CH3CH2CH* → CH3CH2C* + H* on Rh(211) was studied in r2SCAN+rVV10//rev-vdW-DF2 (remark: the same calculation in rev-vdW-DF2 missed its lab check; the slab's lower magnetic state isn't used), where its forward activation barrier from the adsorbed reactant equals 0.16 eV.
An O atom (neighbours Ga at 1.83 Å (which has 4 O), In at 2.07 Å (5 O), In at 2.17 Å (6 O)) in a-In–Ga–Zn–O with cation ratio In:Ga:Zn = 3:2:1 (defect-free, melt-quenched sample 1) was studied in HSE06 ΔSCF on r2SCAN geometries (remark: not checked against measurements; a learned potential made the glass), where its ΔEB(O 1s) with respect to the pristine-film O average equals 0.23 eV.
Within DFT-HSE06, vacant O site in amorphous In–Ga–Zn oxide (In:Ga:Zn = 1:1:4) (remark: a learned potential made the glass; not checked against measurements; the RPA puts such levels lower in energy) is found to have a sample-to-sample standard deviation of the ε(+2/0) charge transition level, each charge state at its most stable site of 0.16 eV.
The reaction Ru(tmm)(CO)3 → Ru(tmm)(CO)2* + CO (Ru(tmm)(CO)3 = tricarbonyl(trimethylenemethane)ruthenium) at a full inhibitor layer of butylphosphonic acid (bound by BuPO3H2 + OH* → PC4H10O3* + H2O; 0.7 per nm²) on methyl-functionalized amorphous SiO2 (model of SiOCH) with 2.8 Si-CH3/nm² and 1.4 OH/nm² (10 Pa gas pressure, 1.45 nm² cell) was studied in transition-state theory on rev-vdW-DF2//r2SCAN+rVV10 (remark: not checked against measurements; one patch of a glass that a learned potential made; the slab may have a lower form; with estimated vibrations), where its Arrhenius activation energy of the surface reaction starting from the adsorbed state at 250 °C equals 1.88 eV, its log k (base 10, k in s⁻¹) for the surface reaction from the adsorbed state at 250 °C equals -5.1, its lg(k_rev/s⁻¹), T = 250 °C equals 11.9, its Arrhenius activation energy for desorption of the gaseous product at 250 °C equals 0.13 eV, its log10 of the desorption rate constant of the gaseous product in s⁻¹ at 250 °C equals 12.8 and its log10 of the reaction probability per surface collision at 250 °C equals -18.8.
Within harmonic transition-state theory on r2SCAN+rVV10//rev-vdW-DF2, SiBrCH3* → SiCH3* + Br* on Mo(110) (remark: the same calculation in rev-vdW-DF2 missed its lab check on barriers; no saddle, as the path falls straight to the products; a reactant or product has no intact minimum) is found to have a log10 of the reverse rate constant in s⁻¹ at 300 °C, per site at unit coverages of -3.8.
Within ωB97M-V//r2SCAN+rVV10, the reaction O-[C3H9Si]* + Hf(MeCp)2Me(OMe) → O-Hf(MeCp)2(OMe)* + [C3H9Si]Me (Hf(MeCp)2Me(OMe) = methoxo(methyl)bis(methylcyclopentadienyl)hafnium) at a full inhibitor layer of (dimethylamino)trimethylsilane (bound by SiMe3(NMe2) + H* → SiC3H9* + C2H7N; 2.5 per nm²) on a-HfO2 (6.7 OH/nm²) (cell footprint 1.19 nm²) (remark: not checked against measurements; a higher saddle may lie on the way; a spectator ligand has slipped on or left its metal; an unconfirmed saddle; one patch of a glass that a learned potential made) is found to have an ETS relative to the separated reactants of 2.72 eV and a barrier height measured from the adsorbed state of 3.74 eV.
GaN (wurtzite), Sr content 25% and Hf content 25% of cation sites (no applied stress, one SQS realization with cell contents Ga24Sr12Hf12N48) was studied in DFT-HSE06 (remark: the same calculation in r2SCAN+rVV10 missed its lab check), where its ordinary component of the high-frequency dielectric tensor, E ⊥ c equals 5.50 and its electronic contribution-only relative permittivity ε∞,33, 3 ∥ c equals 5.59.
Within DFT-r2SCAN, a periodically ordered alloy containing 1 Mg_Ga per 8 Ga lattice sites in AsGa (#216) (neutral Ga7MgAs8 supercell, space group F-43m, uniaxial tension along [111], all other stress components relaxed) is found to have a lateral strain in the [1-10] direction at 14.4% elongation of -2.3 %, a lateral strain in the [1-10] direction at 15% elongation of -2.3 %, a lateral strain in the [1-10] direction at 15.6% elongation of -2.4 %, a lateral strain in the [1-10] direction at 16.2% elongation of -2.4 % and a lateral strain in the [1-10] direction at 17.5% elongation of -2.4 %.
Within ωB97X-D3(BJ), gaseous NbF5(PH3) (name: pentafluoro(phosphine)niobium) is found to have a minimum center–ligand bond length r(Nb–F) of 1.841 angstrom, a maximum centre-to-ligand Nb–F distance of 1.872 angstrom, a distance between the niobium and phosphorus atoms of 2.754 angstrom, a smallest ∠(F–Nb–F) of 88 deg, a maximum F–Nb–F valence angle of 160 deg and a smallest angle subtended at niobium by its fluorine and phosphorus neighbours of 79 deg.
Within a collision-limit estimate on PBE0-D3(BJ), the gas-phase reaction [GaMe2Cl]2 → 2 GaMe2Cl (remark: not checked against measurements) is found to have a log₁₀ of the upper-bound high-pressure-limit rate coefficient in s⁻¹ at 200 °C of 7.0, a log₁₀ of the upper-bound high-pressure-limit rate coefficient in s⁻¹ at 300 °C of 9.0 and a log₁₀ of the upper-bound high-pressure-limit rate coefficient in s⁻¹ at 400 °C of 10.4.
Within ωB97M(2)//PBE0-D3(BJ), the gas-phase reaction Pt(C5Me5)Me3 → Pt(C5Me5)Me2 + Me (remark: not checked against measurements) is found to have a BDE at 298 K of 229.9 kJ/mol.
Within transition-state theory on ωB97M-V//PBE0-D3(BJ) with Lindemann falloff, the gas-phase reaction CH2CHCHCH2 → CH2CCCH2 + H2 (remark: this method missed its lab check on main-group rates) is found to have a log10 of the rate constant in s⁻¹ at 300 °C in 100 Pa of N2 of -30.0.
An O atom (bonded to 1 In, 1 Ga and 1 Zn; 2.95 Å from the defect) at interstitial H (charge -1; as a hydroxyl; nearest metals Zn at 2.6 Å, In at 2.6 Å, In at 2.7 Å, Ga at 3.0 Å and Ga at 3.1 Å) in a-In–Ga–Zn–O with cation ratio In:Ga:Zn = 1:3:2 was studied in HSE06 on r2SCAN geometries (remark: such values missed their lab check; a learned potential made the glass; metals trap two of the electrons, and in HSE06 such forms are almost never as stable as charge +1), where its ¹⁷O quadrupolar coupling constant C_Q equals 4.99 MHz.
the gas-phase dissociative electron attachment e⁻ + NHBr → NBr⁻ (as loosely held pieces) + H was studied in ωB97M-V//ωB97X-D3(BJ) (remark: not checked against measurements), where its 0 K thermochemical limit for the reaction equals 2.18 eV.
Within DFT-PBEsol, Mg2Ni3P (#166) (remark: not checked against measurements) is found to have an electron-phonon coupling parameter of 0.325, a transport e-ph coupling strength in the a direction, λtr,a of 0.335, a λtr along the c axis of 0.408 and an Allen-Dynes logarithmic average phonon frequency of 23.0 meV.
Within B2GP-PLYP-D3(BJ)//ωB97X-D3(BJ), gaseous Li(OAc) (name: (acetato)lithium) (remark: not checked against measurements) is found to have a vertical ionization potential of 10.20 eV and an adiabatic ionization energy of 9.10 eV.
A Zn atom (bonded to 4 O; 3.23 Å from the defect) at an O vacancy (charge 0; the missing O was bonded to 1 In, 1 Ga and 2 Zn; nearest metals Ga at 1.8 Å, In at 2.3 Å, Zn at 2.5 Å, Zn at 2.5 Å and Zn at 3.2 Å) in amorphous form of InGaZnO4 was studied in LAK on r2SCAN geometries (remark: such values missed their lab check; a learned potential made the glass), where its ⁶⁷Zn quadrupolar coupling constant C_Q equals -16.8 MHz.
Within rev-vdW-DF2, CH3 adsorbed on Ru(0001) precovered with 6.9 CH3 per nm² (1.02 nm² cell) (remark: this method missed its lab check on clean surfaces) is found to have an Ead (negative = bound) of -2.02 eV and an adsorption energy penalty vs. the clean surface (positive = weaker binding) of 0.46 eV.
Within HSE06 on r2SCAN geometries, an O atom (neighbours Ga at 1.89 Å (which has 3 O), Ga at 1.91 Å (5 O), In at 2.04 Å (6 O); 3.63 Å from the defect) at an O vacancy holding one H (charge 0; as H on metal; the missing O was bonded to 3 Ga; nearest metals Ga at 1.9 Å, Ga at 1.9 Å, Ga at 2.0 Å, Ga at 3.1 Å and Ga at 3.6 Å) in a-In-Ga-O (cation ratio In:Ga = 1:5) (remark: a learned potential made the glass; this form is never the stable one in HSE06) is found to have a s-like net spin within the atom's PAW radius of 0.008 electrons and a l = 1 projected spin population in the atom's PAW augmentation sphere of 0.049 electrons.
Within ωB97X-D3(BJ), gaseous W(CO)3(PH3)⁻ (doublet, anion of: tricarbonyl(phosphine)tungsten) is found to have a minimum center–ligand bond length r(W–C) of 1.921 angstrom, a maximum centre-to-ligand W–C distance of 1.995 angstrom, a distance between the tungsten and phosphorus atoms of 2.412 angstrom, a smallest ∠(C–W–C) of 84 deg, a maximum C–W–C valence angle of 91 deg and a smallest angle subtended at tungsten by its carbon and phosphorus neighbours of 91 deg.
the gas-phase dissociation Co(MeCp)2 → Co(MeCp) + MeCp was studied in r2SCAN-D4//ωB97X-D3(BJ) (remark: not checked against measurements), where its bond dissociation energy at 0 K equals 4.05 eV.
single Ni atom on a freestanding 1L graphene sheet with no defects was studied in HSE06+rVV10 on r2SCAN+rVV10 geometries (remark: not checked against measurements), where its barrier to cross the sheet from its landing position equals 9.19 eV.
A C_O-H_i pair in alpha-Al2O3 (#167) (charge 0, spin 1/2, about C1 symmetry, nucleus: Al with 5 O at 1.84 to 2.03 Å, 1 C at 1.97 Å and 1 H at 2.11 Å, 1.97 Å from the atom with the most spin) was studied in r2SCAN on HSE06 geometries (remark: the isotropic part lacks core polarization), where its ²⁷Al isotropic hyperfine coupling constant equals 38.7 MHz and its ²⁷Al anisotropic hyperfine constant b (A∥ = a + 2b) equals 6.89 MHz.
MgCu2-type Pt2Y (r2SCAN-relaxed structure) was studied in r2SCAN with spin–orbit coupling + Boltzmann transport with a constant mean free path (remark: the same calculation in r2SCAN missed its lab check), where its effective carrier density derived from the magnitude of the averaged Hall coefficient at 295 K equals 1.48 ×10²² cm⁻³ and its ratio of Hall mobility to mean free path (in nm) at 295 K equals 1.76 cm²/Vs.